First-principles data

Ba4 P2 Pt1 [No. 122], temperature: 300
functional: derived from AMSET without the carriers' screening of phonons (r2SCAN's bands fitted to HSE06's, with spin-orbit coupling), and from the phonons' Boltzmann equation (r2SCAN+rVV10)
peak n-type ZT at 600 K with the lattice thermal conductivity scaled from 300 K: 0.64

Ca2 Mg1 Te3 (01-13) surface [No. 164]
functional: r2SCAN+rVV10
surface energy per unit area: 0.50 J/m2